Relaxed structures from a DFT study of Ag on In's site in In2O3 (Ia-3); on the In site with 6 O at a mean 2.18 Å

They can include metastable forms, forms that only their symmetry keeps from distorting, and reference structures, such as a clean host or a free molecule. Many lattices were held, and may come from another functional. Learned potentials proposed many of the starting structures, and made any amorphous part.

A supercell with the defect (1 Ag, 63 In and 96 O atoms, charge +1, net moment 1 μB), relaxed in HSE06:
160
Lattice="0 -10.157 -10.157 0 -10.157 10.157 -10.157 0 10.157" pbc="T T T"
In -2.2 -10.19 -7.604
O -0.968 -11.588 -6.416
O -1.411 -8.81 -6.101
In -2.546 -12.362 -5.066
In 0.001 -10.167 -5.074
In 0 -5.078 -5.078
O -1.42 -13.896 -4.103
O -3.645 -8.815 -4.12
O -4.113 -11.577 -3.728
O -1.347 -11.128 -3.659
O -0.968 -6.504 -3.745
In 0.001 -12.7 -2.88
In -2.196 -15.24 -2.538
In -2.888 -10.157 -2.539
In -2.194 -5.085 -2.548
In -5.083 -12.702 -2.195
In 0 -7.621 -2.197
O -3.736 -14.269 -1.418
O -6.46 -11.136 -1.426
O -1.347 -9.188 -1.422
O -4.116 -8.739 -1.351
O -0.976 -13.827 -1.341
O -0.958 -3.649 -1.347
O -1.41 -16.618 -0.971
O -3.682 -11.502 -0.964
O -1.421 -6.42 -0.979
In -0.004 -15.229 0.009
In -2.545 -13.037 0.002
In -7.627 -12.345 -0.015
In -5.093 -10.151 -0.008
In 0 -10.157 0
In -2.542 -7.964 -0.005
In -5.079 -5.079 0
In -2.551 -2.908 -0.012
Ag 0 0 0
O -3.644 -16.579 0.972
O -1.422 -11.5 0.971
O -6.503 -8.807 0.968
O -3.659 -6.426 0.969
O -1.451 -1.382 1.002
O -0.887 -19.009 1.291
O -4.121 -13.804 1.341
O -6.115 -11.569 1.347
O -8.896 -11.05 1.329
O -0.972 -8.732 1.341
O -4.111 -3.664 1.346
O -1.349 -14.262 1.421
O -3.743 -9.194 1.414
O -6.425 -6.044 1.428
O -1.35 -4.123 1.41
In 0 -12.693 2.197
In -5.072 -7.617 2.197
In -0.026 -2.56 2.195
In -2.884 -15.228 2.542
In -2.197 -10.154 2.536
In -7.277 -10.128 2.533
In -2.889 -5.085 2.543
In -5.093 -12.692 2.881
In -10.127 -7.626 2.886
In -0.001 -7.614 2.88
In -5.086 -2.548 2.891
O -1.334 -16.215 3.642
O -3.744 -11.126 3.649
O -4.105 -16.652 3.731
O -6.427 -14.259 3.656
O -9.188 -13.81 3.727
O -0.97 -11.574 3.741
O -8.809 -9.201 3.656
O -6.049 -8.73 3.737
O -4.107 -6.504 3.738
O -1.343 -6.046 3.661
O -6.425 -4.108 3.667
O -3.741 -0.981 3.665
O -3.662 -13.889 4.102
O -6.514 -11.49 4.097
O -1.421 -8.812 4.104
O -8.73 -6.427 4.112
O -3.659 -3.74 4.111
In -2.536 -17.431 5.064
In -5.079 -15.229 5.075
In -7.62 -13.038 5.078
In -2.547 -12.351 5.067
In -5.079 -10.157 5.078
In -0.001 -10.147 5.074
In -7.61 -7.963 5.09
In -2.537 -7.276 5.079
In -5.078 -5.085 5.082
In 0 -5.078 5.078
In -7.62 -2.883 5.093
In -5.078 0 5.078
O -6.498 -16.574 6.046
O -1.428 -13.886 6.045
O -8.736 -11.502 6.053
O -3.643 -8.824 6.06
O -6.495 -6.425 6.055
O -6.051 -13.81 6.419
O -4.108 -11.584 6.42
O -9.187 -8.74 6.416
O -0.969 -6.504 6.43
O -6.052 -3.663 6.426
O -6.416 -19.333 6.492
O -3.731 -16.206 6.49
O -8.814 -14.268 6.496
O -1.349 -11.113 6.502
O -6.413 -9.188 6.508
O -3.731 -6.055 6.501
O -8.823 -4.098 6.515
In -5.071 -17.766 7.266
In -0.03 -12.687 7.271
In -5.064 -7.622 7.276
In -7.268 -15.229 7.614
In -7.96 -10.16 7.621
In -2.881 -10.186 7.624
In -7.273 -5.086 7.615
In -10.131 -17.754 7.962
In -5.085 -12.697 7.961
O -8.807 -16.192 8.747
O -3.732 -14.27 8.729
O -6.414 -11.12 8.743
O -8.809 -6.052 8.736
O -6.046 -16.65 8.811
O -9.184 -11.582 8.816
O -1.261 -9.264 8.829
O -4.042 -8.745 8.81
O -6.036 -6.51 8.816
O -9.27 -1.305 8.866
O -8.707 -18.932 9.155
O -6.498 -13.888 9.189
O -3.654 -11.507 9.189
O -8.735 -8.814 9.186
O -6.513 -3.735 9.186
In -10.153 -5.086 10.148
In -7.606 -17.406 10.17
In -7.615 -12.35 10.162
In -5.064 -10.163 10.165
In -2.53 -7.969 10.172
In -7.612 -7.277 10.156
In -5.079 -5.078 10.157
O -8.735 -13.894 11.136
O -6.475 -8.812 11.121
O -8.747 -3.696 11.128
O -9.199 -16.665 11.504
O -6.041 -11.575 11.508
O -9.181 -6.487 11.498
O -8.81 -11.126 11.579
O -3.697 -9.178 11.583
O -6.421 -6.045 11.576
In -5.074 -7.612 12.352
In -7.963 -15.229 12.705
In -7.269 -10.157 12.696
In -7.961 -5.074 12.695
O -8.81 -9.186 13.816
O -9.188 -13.81 13.902
O -6.044 -8.737 13.885
O -6.512 -11.499 14.277
O -8.737 -6.418 14.26
In -7.611 -7.952 15.223
O -8.746 -11.504 16.258
O -9.189 -8.726 16.573
In -7.957 -10.125 17.76
